Computed values

NaInTiCl6 (space group P312) was studied in r²SCAN+U+rVV10, where its number of electrons in occupied 5s states per In atom equals 1.9, its occupied In 5s band center relative to the valence band maximum equals -2.25 eV, its number of electrons in occupied 5p states per In atom equals 0.8, its number of electrons in occupied 3d states per Ti atom equals 2.3, its number of electrons in occupied 3p states per Cl atom equals 5.4 and its occupied Cl 3p band center relative to the valence band maximum equals -3.28 eV.